DFT results

Task: estimate the r2SCAN+rVV10 result for EtI adsorbed on amorphous SiO2 with 2.1 OSiMe3 and 2.1 OH per nm² (coverage 0.69 per nm², intact) (remark: distant slab atoms move, so it may depend on the cell's size; one small patch, and a learned potential made the glass; the surface is metastable, as it has a lower form).
Answer: closest nonbonded contact between adsorbate I and surface H 2.95 Å, largest change in iodine-carbon bond length on adsorption 0.004 Å, largest change in carbon-hydrogen bond length on adsorption 0.002 Å and largest change in C-C bond length on adsorption -0.001 Å